First-principles data

[PBEsol] fcc Pt, substitutional manganese dopant (MnPt), 1 in 27: energy of substitution = -1.35 eV